DFT results

* adsorbate-free Ru (0001) facet, surface Ru atom (bonded to 9 Ru, and to 2 C of the adsorbate; level with the adsorbate-free surface's top heavy atom; one of 3 alike) beside intact adsorbed NiCp2, surface concentration Γ = 0.99 nm⁻²: r2SCAN on r2SCAN+rVV10 geometries (remark: partly dissociated, with a bond stretched by over 18%) Bader charge on Ru in the ground state 0.10 e, q_Bader(Ru) with the core hole (hole charge included) -0.21 e
* an extra Ru atom in hydrogenated amorphous silicon carbonitride (SiCN:H) with 21% H, charge 0, mean over cells' lowest sites: DFT (r2SCAN) (remark: the glass is a bond-switching model; charge or spin leaves the guest in some cells; an electronic state is unsure; the guest binds to a flaw of the glass in some cells) Ru Bader charge -0.04 e